Computed values

r²SCAN+SOC predicts that Ti substituting for Al in Zr3AlC2 MAX phase in P63/mmc (1 in 6) (remark: doubtful: it includes the strain energy of another functional's geometry) has a substitution energy of 1.6 eV.
PBEsol predicts that a molybdenum dopant on a tungsten site in Bi<sub>2</sub>WO<sub>6</sub> in Aea2 (1/4 substitution) (remark: doubtful: two programs disagree under PBEsol) has a substitution energy of 0.9 eV.
PET-OMAD-S (machine-learned potential) gives a silver dopant on an indium site in thortveitite-type In<sub>2</sub>Ge<sub>2</sub>O<sub>7</sub> in C2/m (1/6 substitution) a substitution energy of 5.3 eV.
WC gives a cadmium dopant on a titanium site (10-fold site) in Ti<sub>3</sub>Cu<sub>4</sub> in I4/mmm (1/15 substitution) (remark: doubtful: it includes the strain energy of another functional's geometry) a substitution energy of 0.7 eV.